DFT results

* VPO5, sheet: HSE12s ionisation energy 9.13 eV
* Mg6Pt2Ag (P-3m1), (10-11) surface, t_film = 10.8 Å: HSE calculated energy gap 0.00 eV